Crystal; Method; Remark; Reaction energy at infinite separation of the adsorbed species [eV]
the reaction CHC(O)CF2O* → CHC(O)CFO* + F* on Cu(111); r2SCAN+rVV10//rev-vdW-DF2; not checked against measurements; -0.37